crystal, symmetry, method, remark, "speed of sound (longitudinal, polycrystalline) [km/s]", aggregate shear-wave velocity VS [km/s], Debye characteristic temperature from elastic data [K], measured
GaAl2AsSb2, "Imm2, No. 44", PBEsol, -, 4.711, 2.655, 293.6, -
ordered Al0.25Ga0.75Sb0.25As0.75, "R3m, No. 160", r2SCAN, -, 4.993, 2.922, 333.0, -
rock salt SnSe, -, PET-OMAD-S (machine-learned potential), -, 3.720, 1.895, 212.6, "SnSe (Pnma): longitudinal speed of sound = 2730 m/s (ultrasonic pulse echo), transverse speed of sound = 1250 m/s (ultrasonic pulse echo), Debye temperature = 142 K (300 K, from elastic constants, from measured mean sound velocity, ultrasonic pulse-echo)"
zinc blende InSb, -, PBEsol, "doubtful: the k-mesh, or the interpolation on it, may be too coarse", 3.258, 1.521, 156.3, "longitudinal speed of sound = 3.59 km/s (293 K), transverse speed of sound = 1.91 km/s (293 K), Debye temperature = 205 K (zincblende, from elastic constants, referred to 0 K)"
Sn5GeC6, "P31m, No. 157", LDA, -, 6.605, 4.047, 545.1, -
ordered Sn0.1875Si0.125Ge0.6875, "Pm, No. 6", SevenNet-l3i5 (machine-learned potential), -, 4.247, 2.158, 244.8, -
ordered In0.75Al0.125Ga0.125N, "Cm, No. 8", SevenNet-l3i5 (machine-learned potential), -, 5.875, 3.070, 417.2, -
rock salt CaTe, -, LDA, -, 4.241, 2.469, 261.7, -
Ga4Al2P3N3, C222, PET-OMAD-S+D3(BJ) (machine-learned potential), -, 6.935, 3.840, 520.4, -
ordered Ga0.5Al0.5Sb0.5P0.5, "Cm, No. 8", PET-OMAD-S (machine-learned potential), -, 4.987, 2.786, 319.4, -
antiperovskite Fe3AlC, -, SevenNet-l3i5 (machine-learned potential), -, 6.922, 3.575, 542.7, -
Zn3CdSe4, P-43m, PBE, -, 4.000, 2.077, 236.4, -
ordered In0.5Al0.25Ga0.25Sb, "I-42m, No. 121", PET-MAD-S 1.6+D3(BJ) (machine-learned potential), -, 3.802, 2.073, 218.0, -
ordered In0.2Ga0.8As0.4P0.6, "P1, No. 1", GFN1-xTB (tight binding), -, 4.969, 2.723, 316.2, -
indium gallium aluminum phosphide In2GaAl3P6, "Cm, No. 8", PET-MAD-S 1.6 (machine-learned potential), -, 5.997, 3.367, 397.6, -
diamond cubic Si, -, PBE, -, 8.752, 5.347, 643.3, "longitudinal speed of sound = 9.05 km/s, transverse speed of sound = 5.33 km/s, Debye temperature = 649 K (0 K, from elastic constants)"
CsRbPtCl6, F-43m, PBE, -, 2.150, 1.205, 126.7, -
TiSnP2N6, "Imm2, No. 44", PBE, -, 7.878, 3.851, 539.0, -
rock salt NaCl, -, PBE, -, 4.562, 2.632, 306.2, "longitudinal speed of sound = 4.539 km/s (rock salt, 295 K, Hill average of measured single-crystal constants, ultrasonic pulse), transverse speed of sound = 2.71 km/s (rock salt, 293 K), Debye temperature = 320 K (near absolute zero)"
B1 InN, -, r2SCAN, -, 6.256, 3.590, 509.4, InN (P63mc): Debye temperature = 674 K (300 K)
aluminum indium gallium arsenide AlInGa4As6, "C222, No. 21", PET-MAD-S 1.6 (machine-learned potential), -, 4.700, 2.710, 311.8, -
FeW3, Fm-3m, EAM (force field), -, 4.984, 2.723, 367.6, -
Ag3In2BiO6, C2/m, PBE+D3, -, 4.304, 1.726, 228.8, -
zinc blende Si0.5Ge0.5, -, GFN1-xTB (tight binding), -, 5.959, 3.285, 382.5, -